Task: estimate the r²SCAN+D4 result for Si₂SeS₃ (P2₁).
Answer: energy relative to the composition-weighted average of SiS₂ and SiSe₂ in their P21/c forms 4.901 meV/atom